DFT results

* reactant complex of the gas-phase ligand exchange Co(tmeda)Cl2 + SiH2I2 → Co(tmeda)ClI + SiH2ClI, quartet; tmeda: tetramethylethylenediamine: PW6B95-D3(BJ)//ωB97X-D3(BJ) (remark: not checked against measurements) H − H(separated reactants) at 298 K -30.0 kJ mol⁻¹
* the gas-phase dissociation MoCl5(py)⁺ → MoCl5 + pyridine⁺, py: pyridine: ωB97M-V//ωB97X-D3(BJ) (remark: not checked against measurements; far from the other functionals) reaction energy for dissociation at 0 K 1.51 eV
* In-As bond breaking by HF(aq) in InAs modeled as an In(OH)2(H2O)-AsH2 cluster, 4 further explicit waters, etchant at 1 mol/L, an alternative to the lowest path found, a path on which the metal first binds the new group: ωB97M-V/C-PCM//B3LYP-D4 (remark: this method missed its lab check; the metal has fewer neighbors than in many solids, so may react far more easily than its film; the metal may hold too few waters; ωB97M-V's barriers on metals are below measured ones) ΔG‡(25 °C, largest rise from reactants or any earlier minimum) 108.4 kJ mol⁻¹
* N on Si's site with added H near the interface of nitrided SiO2 on 4H-SiC(11-20), 2.3 Å into the 4H-SiC from interface 1: HISS (remark: one site in one model; the passivant doesn't stay bonded at the defect; includes a wider rearrangement of the stack; its depth differs with its charge; the same calculation in HSE06 missed its lab check) position of the +2/0 charge transition level relative to the valence-band maximum of 4H-SiC 1.18 eV
* acid hydrolysis of the Si–Cl bond in Si(SiH3)3–Cl (a cluster model of halogen-etched silicon) by H3O⁺ in aqueous solution, 1 further explicit water, etchant at 1 mol/L, direct path with no adduct: ωB97M-V/SMD//B3LYP-D4 (remark: this method missed its lab check; no saddle was found, so a constrained structure stands in for it; with so few waters the separated reactants lie too high, so the etchant seems too reactive) electronic energy of the transition state relative to the separated reactants (Si-O forms and Si-Cl breaks) 65.5 kJ/mol
* reaction Rh(acac)(cod)* → Rh(CH3C(O)CHC(CH2)O)(cod)* + H* on Rh(111) precovered with 5.1 O per nm², 1.57 nm² cell, acac: acetylacetonate, cod: 1,5-cyclooctadiene: harmonic transition-state theory on RPBE//rev-vdW-DF2 (remark: may be too fast, as any rise to the separated fragments isn't counted; the reactant is unbound in this method, so this means little) log10 of the forward rate coefficient in s⁻¹ at 200 °C 8.6, log10 of the forward rate coefficient in s⁻¹ at 300 °C 9.4, log10 of the forward rate coefficient in s⁻¹ at 400 °C 9.9
* cubic diamond (carbon), substitutional Be dopant next to the vacancy (Be_C–V_C), in its lowest form at each charge: DD-r²SCAN relaxation volume of the defect with charge 0 0.5 Å³, formation energy sensitivity to equibiaxial tensile strain in the (001) plane for the defect with charge 0, ∂E_form/∂ε -24 meV/%, minimum ∂E_form/∂ε over orientations, uniaxial tension along [110] with lateral relaxation, charge state 0 -95 meV/%, maximum ∂E_form/∂ε over orientations, uniaxial tension along [110] with lateral relaxation, charge state 0 71 meV/%
* short-circuited capacitor of wurtzite Al0.67Sc0.33N (0001) between a Pt(111) bottom electrode and an Au(111) top electrode, 8 cation planes thick, ordered alloy with zigzag chains of the rarer cation, fcc Pt and fcc Au strained to fit the film, abrupt single-domain model: LDA on r²SCAN+rVV10 geometries (remark: not checked against measurements; such voltages were far off in lab checks, mostly with the wrong sign) built-in bias Vbi (TE minus BE electron barrier, D = 0) -0.06 V
* InGaZnO4 (R3m) with Pb on 11.1% of the Zn sites (1.4×10²¹ cm⁻³), crystal with Ga and Zn in separate layers, periodic array of neutral dopants, at the undoped r2SCAN lattice, no spin-orbit coupling: LAK on r²SCAN geometries (remark: not checked against measurements) calculated band centre of the Pb s gap band above the VBM 1.28 eV, calculated lead s gap-level bottom, from the VBM 1.09 eV, calculated Pb s gap-band top above the valence-band top 1.35 eV, filled fraction of the Pb s in-gap level 100 %, Pb character of the Pb s-like in-gap state 28 %
* conversion of surface-bound cyclo[C(CH3)CH(SiI2)CHCHCH] to surface-bound cyclo[C(CH3)CH(SiI)CHCHCH] and one iodine adatom on the scandium/silicon-terminated (010) face of ScSi (cell edges c < a < b): harmonic transition-state theory on rev-vdW-DF2 (remark: this method missed its lab check on barriers) log10 of the forward rate coefficient in s⁻¹ at 200 °C 11.4, log10 of the forward rate coefficient in s⁻¹ at 300 °C 11.7, log10 of the forward rate coefficient in s⁻¹ at 400 °C 11.9
* amorphous In-Ga-Zn oxide (In:Ga:Zn = 2:3:1), O atom (bonded to 3 In and 1 Ga; 2.34 Å from the defect) at an O vacancy (charge 0; the missing O was bonded to 2 In and 1 Ga; nearest metals Ga at 1.5 Å, In at 2.4 Å, In at 2.5 Å, Zn at 2.9 Å and Ga at 2.9 Å): r2SCAN meta-GGA (remark: such values missed their lab check; a learned potential made the glass) ¹⁷O quadrupole coupling constant (C_Q) -3.46 MHz, asymmetry parameter η of the electric field gradient tensor 0.71
* Mo(110) with one atom added on the surface, reaction Mo* + 2 CO(g) → Mo(CO)2(g) at the added Mo atom (originally bonded to 4 Mo), 1.75 nm² cell: RPBE//r²SCAN+rVV10 (remark: not checked against measurements) overall reaction energy per removed atom 1.90 eV
* tantalum nitride (TaN) [P-62m], Re on the Ta site (Re_Ta), the lowest of the inequivalent sites, rich limits set by the pure elements or spontaneous vacancies, ignoring other compounds: optB86b-vdW on r²SCAN geometries (remark: not checked against measurements; may not be converged with the cell's size) Re impurity formation energy in the Ta-rich limit, referenced to bulk Re 3.16 eV, Re impurity formation energy in the N-rich limit, referenced to bulk Re 0.48 eV
* CaF2 [Fm-3m], vacancy of Ca, net spin 1 μB at charge +1 and 0 μB at charge 0: HSE06 hybrid DFT (remark: one vibration describes it poorly; such values missed their lab check) effective phonon energy ħΩ in charge state +1, along the +1/0 configuration coordinate 42 meV, Huang–Rhys factor for lattice relaxation after the charge-state change +1 → 0, evaluated in charge state 0 100, effective phonon energy ħΩ in charge state 0, along the +1/0 configuration coordinate 33 meV, PL FWHM (0 K, electron capture, initial charge +1) 0.97 eV
* one Hf atom on free-standing monolayer 1T-HfS2 with two S vacancies, one in each face and as close as they can be: rev-vdW-DF2 on r²SCAN+rVV10 geometries (remark: the same calculation in r2SCAN+rVV10 missed its lab check) saddle-point energy for passing through, measured from the free-atom limit -3.73 eV, energy at the through-sheet saddle point with respect to an adatom on the defect-free sheet 1.18 eV
* zinc-blende indium phosphide [F-43m], As on the In site (As_In), net spin 1 μB at charge +1 and 0 μB at charge 0: HSE06 hybrid DFT (remark: such values missed their lab check) E(q = +1, Req of q = 0) − E(q = +1, Req of q = +1) 0.18 eV, Huang–Rhys factor for lattice relaxation after the charge-state change 0 → +1, evaluated in charge state +1 7.9, effective phonon energy ħΩ in charge state +1, along the +1/0 configuration coordinate 22 meV, E(q = 0, Req of q = +1) − E(q = 0, Req of q = 0) 0.19 eV, Huang–Rhys factor for lattice relaxation after the charge-state change +1 → 0, evaluated in charge state 0 8.1, effective phonon energy ħΩ in charge state 0, along the +1/0 configuration coordinate 22 meV
* InAlP2 in space group P-4m2 doped to 6.8×10²⁰ cm⁻³ with O on the P sublattice (3.12% of sites), ordered alloy, periodic array of neutral dopants, at the undoped r2SCAN lattice, no spin-orbit coupling: LAK on r²SCAN geometries (remark: not checked against measurements; other states lie between the host-like edges) calculated Δ(EC − EV) on doping for the host-like band edges 0.129 eV
* amorphous Ga-Zn oxide (Ga:Zn = 2:1), Ga atom (bonded to 4 O; 3.27 Å from the defect) at an O vacancy (charge +2; the missing O was bonded to 3 Ga; nearest metals Ga at 2.5 Å, Ga at 3.3 Å, Zn at 3.3 Å, Zn at 3.4 Å and Ga at 3.5 Å): HSE06 on r²SCAN geometries (remark: such values missed their lab check; a learned potential made the glass; includes a lasting rearrangement of the glass) NQCC C_Q for Ga-71 -20.7 MHz
* gas-phase CH3CH2I activation by RuCl4 through oxidative addition to yield Ru(C2H5)Cl4I: r²SCAN-D4//ωB97X-D3(BJ) (ωB97X-V for some structures) (remark: the same calculation in ωB97M-V missed its lab check on transition metals' reaction enthalpies; a ground state's spin is unsure; spin-contaminated; a species has a lower, rearranged form; a species is a high-lying triplet, not what would really form) enthalpy of reaction at 298 K 17.9 kJ mol⁻¹
* (101) surface of α-cristobalite SiO2 with a single-silanol density of 4.9 nm⁻², N atom (in C6H17HfN2; bonded to 2 C and Hf; one of 2 alike) of the adsorbed product of the step O-Hf(NEtMe)3* + H2 → O-HfH(NEtMe)2* + HNEtMe (earlier: Hf(NEtMe)4 binds at O-H and loses NEtMe as HNEtMe), coverage 0.61 per nm²: r²SCAN ΔSCF on r²SCAN+rVV10 geometries (remark: not checked against measurements; the product may have lower forms) N 1s CLS (reference: N bound to 2 C and 1 Hf in gas-phase TEMAHf) 0.07 eV
* non-crystalline In–Ga–Zn oxide with [In]:[Ga]:[Zn] = 1:4:1, O atom (neighbours Zn at 1.94 Å (which has 4 O), Zn at 1.95 Å (5 O), Ga at 1.97 Å (5 O), In at 2.50 Å (4 O); 3.4 Å from the defect) at an O vacancy holding one H (charge -1; as H on metal; the missing O was bonded to 1 In, 1 Ga and 1 Zn; nearest metals Ga at 1.5 Å, In at 1.8 Å, Zn at 2.3 Å, In at 3.4 Å and Ga at 3.6 Å): HSE06 ΔSCF on r²SCAN geometries (remark: not checked against measurements; a learned potential made the glass; metals trap two of the electrons, and in HSE06 such forms are almost never as stable as charge +1; without the cell's charged background, about 0.2 eV higher per unit of positive charge) EB(O 1s) − ⟨EB(O 1s, defect-free film)⟩ -0.82 eV
* non-crystalline In–Ga–Zn oxide with [In]:[Ga]:[Zn] = 4:1:1, In atom (bonded to 6 O at 2.10 to 2.44 Å), defect-free, quenched sample 6: r²SCAN with semicore states (remark: such values missed their lab check, which had only other elements; a learned potential made the glass) C_Q (e²qQ/h) of ¹¹⁵In -130 MHz
* gas-phase ligand-exchange reaction Rh(CH3)3F3 + Al(CH3)3 → Rh(CH3)4F2 + Al(CH3)2F: ωB97M-V//ωB97X-D3(BJ) (remark: not checked against measurements; a species has a lower, rearranged form) enthalpy of reaction at 298 K -188.9 kJ mol⁻¹, ΔG_rxn (100 °C, 1 bar) -183.1 kJ mol⁻¹, ΔG_rxn (200 °C, 1 bar) -181.9 kJ mol⁻¹, ΔG_rxn (300 °C, 1 bar) -180.6 kJ mol⁻¹, ΔG_rxn (400 °C, 1 bar) -179.3 kJ mol⁻¹
* dinickel silicide (Ni2Si) [Pnma], Rh on the Ni site (Rh_Ni), the lowest of the inequivalent sites, rich limits set by the pure elements or spontaneous vacancies, ignoring other compounds: optB86b-vdW on r²SCAN geometries (remark: not checked against measurements) Rh impurity formation energy in the Ni-rich limit, referenced to bulk Rh -0.32 eV, Rh impurity formation energy in the Si-rich limit, referenced to bulk Rh -1.13 eV
* Ru(0001), with a full layer of H in fcc hollows, Si atom (bonded to 3 O and C) of intact adsorbed (3-aminopropyl)triethoxysilane, coverage 0.63 per nm²: r²SCAN on r²SCAN+rVV10 geometries (remark: at best metastable, as a reacted form is lower; the hole is probably overscreened in this small cell) Bader charge on Si in the core-hole state, including the charge of the hole 2.94 e, Bader electrons gained by the adsorbate upon core-hole creation (overestimates the charge transfer) 0.21
* ordered In0.25Al0.75As [P-43m], Ta on the Al site (Ta_Al), an ordered alloy: DD-RSH-CAM (remark: spin-orbit coupling matters here, and is left out; less sure for a partly filled d or f shell) (2+/+) level relative to the valence band maximum 0.38 eV, (2+/+) level's depth below the conduction band minimum 1.87 eV, (+/0) level relative to the valence band maximum 1.04 eV, (+/0) level's depth below the conduction band minimum 1.22 eV
* bare Cu(110), ordered monolayer of the carboxylic acid C7H6O2 (R-COOH → RCOO* + ½ H2, R = phenyl), 3.72 molecules per nm², 1 per cell: rev-vdW-DF2 (remark: not checked against measurements) WF of the uncoated surface 4.74 eV
* metal-ferroelectric-metal stack of (001)-oriented P4mm KNbO3 and Fe(001) electrodes at zero bias, 17 cation planes thick, ending in NbO2, bcc Fe strained to fit the film, abrupt single-domain model: RPBE on r²SCAN+rVV10 geometries (remark: the same calculation in HSE06 missed its lab check; sensitive to the k-mesh; carriers spilled into the film in r2SCAN+rVV10, so barriers and fields reflect a pinned band edge, not the interface) electron barrier height for polarization directed away from the interface 0.25 eV, electron barrier Φe at the interface with positive bound polarization charge -0.42 eV, hole injection barrier at the electrode from which the polarization points away 1.38 eV, EF − EV at the interface that the polarisation points towards 2.05 eV
* monoclinic ZrO2 [P21/c], vanadium (V, which isn't a vacancy) on Zr's site, charge -2, spin 3/2, about C1 symmetry, nucleus: O with 3 Zr at 2.10 to 2.23 Å and 1 V at 2.26 Å, 2.26 Å from the atom with the most spin: PBEsol on HSE06 geometries isotropic ¹⁷O hyperfine constant A_iso -1.46 MHz, A_dip(¹⁷O) (A∥ = A_iso + 2A_dip) 0.72 MHz, ¹⁷O quadrupolar coupling constant CQ 0.46 MHz, integrated spin magnetization in the atom's Voronoi volume 0.036 electrons
* Ga dangling bond (backed by three N) with added OH near the interface of HfO2 on GaN(0001), 0.7 Å into the GaN from interface 1, the Ga face, (0001), of GaN against HfO2: HSE06 hybrid DFT (remark: one site in one model; the passivant also bonds to other atoms; its depth differs with its charge) total spin magnetic moment (q = 0) 0.00 μ_B
* Ir(111)-supported Nb5 cluster, unreacted with the surface: r²SCAN+rVV10 (remark: this method missed its lab check; the program warned about an electronic state) energy of the heaped or upright form relative to the flat-lying form 1.25 eV
* Ti(N(CH3)2)2Cl2 adsorbed on Si-terminated C54-TiSi2(111) precovered with 8.8 Si per nm², 1.36 nm² cell: optB88-vdW//rev-vdW-DF2 (remark: the same calculation in rev-vdW-DF2 missed its lab check on clean surfaces) adsorption energy E_ads (negative = bound) -0.96 eV